Calculations on a Mn_Sn center in cassiterite (SnO2) (charge +1, spin 2, about C2v symmetry, nucleus: Sn with 6 O at 2.05 to 2.11 Å, 3.7 Å from the atom with the most spin, mean of 4 alike) with PBEsol on HSE06 geometries (remark: the isotropic part lacks core polarization) yield an isotropic ¹¹⁹Sn hyperfine coupling constant A_iso of -9.47 MHz and an axial component b of the tin-119 hyperfine tensor (A∥ = A_iso + 2b) of -0.67 MHz.